{"formula": "bare (100)-oriented TiC surface", "case": "ordered monolayer of the carboxylic acid C13H26O2 (R-COOH → RCOO* + ½ H2, R = dodecyl), 4.29 × 10¹⁴ molecules/cm², 2 per cell", "xc": "optB88-vdW on rev-vdW-DF2 geometries", "remark": "not checked against measurements", "grafting energy per molecule from the vapour onto the ungrafted surface (favourable when negative) [eV]": -2.55}